Calculations on NiCo5 (P4/mmm) with PBEsol+SOC yield a density of states within about 0.2 eV of the Fermi level of 1.079 states/eV per atom, a largest spin moment on one atom of 1.627 μB and a largest orbital moment on one atom, in size of 0.073 μB.